First-principles data

Calculations on the etch step (*Ge)3Ge(NH2) + HCl(g) → (*Ge)2GeCl(NH2) + *GeH (HCl breaking the Ge-Ge back bond) on Ge(111), with one H on each top Ge atom (1.25 nm² cell) with transition-state theory on rev-vdW-DF2//r2SCAN+rVV10 (remark: r2SCAN+rVV10 missed its lab check on barriers; a higher saddle may lie on the way) yield a lg(r/s⁻¹) per free surface site at 25 °C, starting from the gas at a pressure of 1 Torr of -17.9, a lg(r/s⁻¹) per free surface site at 250 °C, starting from the gas at a pressure of 1 Torr of -9.1, a lg(r/s⁻¹) per free surface site at 600 °C, starting from the gas at a pressure of 1 Torr of -4.4, a base-10 logarithm of the forward rate constant in s⁻¹ at 25 °C, with the adsorbed state as the initial state of -16.7, a base-10 logarithm of the forward rate constant in s⁻¹ at 250 °C, with the adsorbed state as the initial state of -3.9 and a base-10 logarithm of the forward rate constant in s⁻¹ at 600 °C, with the adsorbed state as the initial state of 3.0.
Calculations on the reaction O-Fe(C5H5)* + H2O → O-Fe(OH)* + CpH (co-reactant's ligand exchange; following O-H* + FeCp2 → O-Fe(C5H5)* + CpH; the grafted Fe is bonded to one O and one OH of the surface) on α-cristobalite SiO2(101) with 4.9 single silanols per nm² (1.63 nm² cell) with transition-state theory on rev-vdW-DF2//r2SCAN+rVV10 (remark: r2SCAN+rVV10 missed its lab check on barriers; the products lie above the transition state) yield a log rate (base 10, s⁻¹ per free site) with the gas at 1 Torr as the initial state, at 100 °C of 4.4, a log rate (base 10, s⁻¹ per free site) with the gas at 1 Torr as the initial state, at 200 °C of 3.9, a log rate (base 10, s⁻¹ per free site) with the gas at 1 Torr as the initial state, at 300 °C of 3.6, a log rate (base 10, s⁻¹ per free site) with the gas at 1 Torr as the initial state, at 400 °C of 3.4, a log10(k/s⁻¹) from an intermediate at 100 °C of 4.1 and a log10(k/s⁻¹) from an intermediate at 200 °C of 5.9.
With transition-state theory on RPBE//r2SCAN+rVV10, we obtain for the reaction GeH3SiH3(g) → GeH3* + SiH3* (dissociative adsorption; GeH3 goes to the Si adatom and SiH3 to the Si rest atom) at an adatom and the nearest rest atom (bare Si and bare Si) on clean silicon (111) surface with a 2×2 array of adatoms (1.54 nm² cell) (remark: r2SCAN+rVV10 missed its lab check on barriers) a log rate (base 10, s⁻¹ per free site) with the gas at 1 Torr as the initial state, at 400 °C of -3.8, a log rate (base 10, s⁻¹ per free site) with the gas at 1 Torr as the initial state, at 600 °C of -2.5, a log rate (base 10, s⁻¹ per free site) with the gas at 1 Torr as the initial state, at 800 °C of -1.7 and a log rate (base 10, s⁻¹ per free site) with the gas at 1 Torr as the initial state, at 1000 °C of -1.0.
With transition-state theory on RPBE//r2SCAN+rVV10, we obtain for the reaction O-Sn(iPr)(NMe2)2* + H2O → O-Sn(iPr)(NMe2)(OH)* + HNMe2 (co-reactant's ligand exchange; following O-H* + Sn(iPr)(NMe2)3 → O-Sn(iPr)(NMe2)2* + HNMe2; the grafted Sn is bonded to one O and two OH of the surface) on hydroxylated β-Ga₂O₃ substrate, (010) face, OH site density 5.8 nm^-2 (terminal) and 5.8 nm^-2 (bridging) (1.37 nm² cell) (remark: r2SCAN+rVV10 missed its lab check on barriers; a barrierless path may exist; a higher saddle may lie on the way; the barrier may be largely the molecule's release from another site; the reference surface relaxed to a lower form) a log rate (base 10, s⁻¹ per free site) with the gas at 1 Torr as the initial state, at 100 °C of 3.5, a log rate (base 10, s⁻¹ per free site) with the gas at 1 Torr as the initial state, at 200 °C of 3.0, a log rate (base 10, s⁻¹ per free site) with the gas at 1 Torr as the initial state, at 300 °C of 2.6 and a log rate (base 10, s⁻¹ per free site) with the gas at 1 Torr as the initial state, at 400 °C of 2.4.
Calculations on the etch step NF3(g) → F (on 1 W) + NF2 (on 1 O) (NF3 breaking its N-F bond) on m-WO₃(001), clean surface (1.08 nm² cell) with transition-state theory on rev-vdW-DF2//r2SCAN+rVV10 (remark: not checked against measurements) yield a lg(r/s⁻¹) per free surface site at 25 °C, starting from the gas at a pressure of 1 Torr of -4.9, a lg(r/s⁻¹) per free surface site at 250 °C, starting from the gas at a pressure of 1 Torr of -2.3, a lg(r/s⁻¹) per free surface site at 600 °C, starting from the gas at a pressure of 1 Torr of -0.7, a base-10 logarithm of the forward rate constant in s⁻¹ at 25 °C, with the adsorbed state as the initial state of 2.3, a base-10 logarithm of the forward rate constant in s⁻¹ at 250 °C, with the adsorbed state as the initial state of 6.6 and a base-10 logarithm of the forward rate constant in s⁻¹ at 600 °C, with the adsorbed state as the initial state of 8.9.
Calculations on the etch step (*N)2(*NH)SiH + HCl(g) → (*N)(*NH)SiHCl + *NH (HCl breaking the Si-N back bond (to *N)) on β-Si3N4(0001) with 6.0 Si-H and 6.0 NH per nm² (1.50 nm² cell) with transition-state theory on HSE06-D3(BJ)//r2SCAN+rVV10 with a ωB97M-V cluster correction (remark: r2SCAN+rVV10 missed its lab check on barriers) yield a log10 of the rate of passage through the TS in s⁻¹ per free site from the gas-phase reactant at 1 Torr and 25 °C of -15.2, a log10 of the rate of passage through the TS in s⁻¹ per free site from the gas-phase reactant at 1 Torr and 250 °C of -7.6, a log10 of the rate of passage through the TS in s⁻¹ per free site from the gas-phase reactant at 1 Torr and 600 °C of -3.6, a log10 of the forward rate constant (s⁻¹) at 25 °C, starting from the adsorbed reactant of -9.8, a log10 of the forward rate constant (s⁻¹) at 250 °C, starting from the adsorbed reactant of -0.5 and a log10 of the forward rate constant (s⁻¹) at 600 °C, starting from the adsorbed reactant of 4.4.
Calculations on the reaction AsH3(g) + Cl* → AsH2* + HCl(g) (exchange with a surface group; the molecule's H atom bonds to the surface group's Cl atom, and the rest of the molecule stays on the surface) at a surface Ga atom on otherwise clean A-face GaAs(111) in the 2×2 reconstruction (a neighbouring As bears H, 1.66 nm² cell) with transition-state theory on r2SCAN+rVV10 (remark: not checked against measurements; the products lie above the transition state) yield a log rate (base 10, s⁻¹ per free site) with the gas at 1 Torr as the initial state, at 400 °C of -2.8, a log rate (base 10, s⁻¹ per free site) with the gas at 1 Torr as the initial state, at 550 °C of -1.8, a log rate (base 10, s⁻¹ per free site) with the gas at 1 Torr as the initial state, at 700 °C of -1.0, a base-10 logarithm of the rate constant (s⁻¹) at 400 °C, with the adsorbed state as the initial state of 3.3, a base-10 logarithm of the rate constant (s⁻¹) at 550 °C, with the adsorbed state as the initial state of 4.9 and a base-10 logarithm of the rate constant (s⁻¹) at 700 °C, with the adsorbed state as the initial state of 6.0.
Calculations on the reaction NH3(g) + CH3* → NH2* + CH4(g) (exchange with a surface group; the molecule's H atom bonds to the surface group's C atom, and the rest of the molecule stays on the surface) at a surface Ga atom on otherwise H-covered GaN(0001), strained by +3.0% in its plane (H on three top atoms in four, a neighbouring Ga bears H, 1.11 nm² cell) with transition-state theory on r2SCAN+rVV10 (remark: not checked against measurements) yield a log rate (base 10, s⁻¹ per free site) with the gas at 1 Torr as the initial state, at 700 °C of 4.3, a log rate (base 10, s⁻¹ per free site) with the gas at 1 Torr as the initial state, at 900 °C of 4.0, a log rate (base 10, s⁻¹ per free site) with the gas at 1 Torr as the initial state, at 1100 °C of 3.8, a base-10 logarithm of the rate constant (s⁻¹) at 700 °C, with the adsorbed state as the initial state of 5.9, a base-10 logarithm of the rate constant (s⁻¹) at 900 °C, with the adsorbed state as the initial state of 7.1 and a base-10 logarithm of the rate constant (s⁻¹) at 1100 °C, with the adsorbed state as the initial state of 8.0.
Calculations on the ligand transfer F* + SiBr4 → Br* + SiFBr3, which hands Br to a top Al atom (originally bonded to 3 O and 3 F) on fluorinated (0001)-oriented alpha-phase Al₂O₃, fluorine areal density 15.3×10¹⁴ cm⁻² (1.37 nm² cell) with transition-state theory on r2SCAN+rVV10 (remark: this method missed its lab check on barriers; a higher saddle may lie on the way; a surface atom is also pulled from its site) yield a lg(r/s⁻¹) per free surface site at 150 °C, starting from the gas at a pressure of 1 Torr of -33.5, a lg(r/s⁻¹) per free surface site at 250 °C, starting from the gas at a pressure of 1 Torr of -26.8, a lg(r/s⁻¹) per free surface site at 350 °C, starting from the gas at a pressure of 1 Torr of -22.3, a base-10 logarithm of the forward rate constant in s⁻¹ at 150 °C, with the adsorbed state as the initial state of -25.1, a base-10 logarithm of the forward rate constant in s⁻¹ at 250 °C, with the adsorbed state as the initial state of -17.8 and a base-10 logarithm of the forward rate constant in s⁻¹ at 350 °C, with the adsorbed state as the initial state of -12.9.
With transition-state theory on RPBE//r2SCAN+rVV10, we obtain for the reaction O-H* + TiBr4 → O-TiBr3* + HBr (first ligand exchange) on anatase TiO₂(001) with a terminal hydroxyl coverage of 4.7 OH/nm² (1.28 nm² cell) (remark: r2SCAN+rVV10 missed its lab check on barriers; a lower path may exist) a log rate (base 10, s⁻¹ per free site) with the gas at 1 Torr as the initial state, at 100 °C of -20.8, a log rate (base 10, s⁻¹ per free site) with the gas at 1 Torr as the initial state, at 200 °C of -16.4, a log rate (base 10, s⁻¹ per free site) with the gas at 1 Torr as the initial state, at 300 °C of -13.5 and a log rate (base 10, s⁻¹ per free site) with the gas at 1 Torr as the initial state, at 400 °C of -11.4.
With transition-state theory on HSE06-D3(BJ)//r2SCAN+rVV10 with a ωB97M-V cluster correction, we obtain for the reaction O-H* + AlMe3 → O-AlMe2* + CH4 (first ligand exchange) on 4H-SiC(0001), with one OH on each top Si atom (0.98 nm² cell) (remark: r2SCAN+rVV10 missed its lab check on barriers; a lower path may exist; on the hexagonally stacked one of this polytype's two terraces) a lg(r/s⁻¹) per vacant site for reaction from the gas phase at 100 °C and 1 Torr of 1.3, a lg(r/s⁻¹) per vacant site for reaction from the gas phase at 200 °C and 1 Torr of 0.7, a lg(r/s⁻¹) per vacant site for reaction from the gas phase at 300 °C and 1 Torr of 0.4, a lg(r/s⁻¹) per vacant site for reaction from the gas phase at 400 °C and 1 Torr of 0.1, a log_10 k(100 °C) for barrier crossing by the adsorbed reactant (k in s⁻¹) of 5.0 and a log_10 k(200 °C) for barrier crossing by the adsorbed reactant (k in s⁻¹) of 6.6.
With transition-state theory on r2SCAN+rVV10, we obtain for the etch step H2O2(g) → H2O (near the surface, with no covalent bond to it) + O (on a further C and a further H), with the surface's C-H parted (the first reaction of H2O2 near the C-C back bond of (*C)2(*CH)CH) on diamond(100)-(2×1), with one H on each dimer atom (1.01 nm² cell) (remark: this method missed its lab check on barriers; another bond may react more easily; its electronic state is in doubt) a lg(r/s⁻¹) per free surface site at 25 °C, starting from the gas at a pressure of 1 Torr of -17.2, a lg(r/s⁻¹) per free surface site at 250 °C, starting from the gas at a pressure of 1 Torr of -8.5, a lg(r/s⁻¹) per free surface site at 600 °C, starting from the gas at a pressure of 1 Torr of -3.7, a base-10 logarithm of the forward rate constant in s⁻¹ at 25 °C, with the adsorbed state as the initial state of -10.9 and a base-10 logarithm of the forward rate constant in s⁻¹ at 250 °C, with the adsorbed state as the initial state of -1.1.